Simulation summary

According to r²SCAN+U, CoTi3Sn2(PO4)6 (#1) (remark: without LO-TO splitting) has a top optical phonon of 1241 cm-1. According to PBEsol+SOC, NiAs-type rhodium monotelluride has a superconducting temperature at other mu star (0.10) of 3.6 K and a superconducting temperature at other mu star (0.16) of 1.7 K. According to r²SCAN+SOC, holes in Ba6HfO8 (Fm-3m) has a highest power factor over relaxation time (300 K) of 27 ×10¹⁰ W/(m K² s), a highest power factor over relaxation time (600 K) of 43 ×10¹⁰ W/(m K² s) and a highest power factor over relaxation time (900 K) of 48 ×10¹⁰ W/(m K² s). At the r²SCAN+U level, MnTi2O5 (#15) (T = 300 K) shows a frequency below which heat is carried (50%) of 80 cm-1 and a frequency below which heat is carried (90%) of 247 cm-1. At the r2SCAN level, Sr2VN3 (#15) shows an electron Frohlich coupling of 1.91, an electron polaron binding of 99 meV, an electron polaron mass of 1.3 m_e, a hole Frohlich coupling of 2.55, a hole polaron binding of 132 meV and a hole polaron mass of 2.8 m_e. At the r2SCAN level, cubic copper oxyselenite shows a vibrational free energy (50 K) of 63 meV/atom, a vibrational free energy (100 K) of 61 meV/atom, a vibrational free energy (200 K) of 49 meV/atom, a vibrational free energy (298 K) of 30 meV/atom, a vibrational free energy (600 K) of -65 meV/atom and a vibrational free energy (1000 K) of -247 meV/atom. According to r2SCAN, CaTiTeO6 (P-31c) (at 600 K) has a lattice thermal conductivity of 3.5 W/(m K), an isotopically pure lattice thermal conductivity of 3.6 W/(m K), a lattice thermal conductivity in 100 nm grains of 2.9 W/(m K), a lattice thermal diffusivity of 1.2 mm²/s, an isochoric heat capacity of 2.96 MJ/(m³ K) and a heat capacity weighted anharmonic linewidth percent of frequency of 3.9. At the r²SCAN+SOC level, electrons in LaAgMo2O8 (I-4) shows a highest power factor over relaxation time (300 K) of 9.2 ×10¹⁰ W/(m K² s), a highest power factor over relaxation time (600 K) of 17 ×10¹⁰ W/(m K² s) and a highest power factor over relaxation time (900 K) of 22 ×10¹⁰ W/(m K² s).